DFT results

r²SCAN run on In3AlN4 (Pm-3m) (remark: doubtful: the cell and its end members may not have kept one structure) finished: excess enthalpy over a mechanical mixture of Fm-3m InN and Fm-3m AlN = 209.4 meV atom⁻¹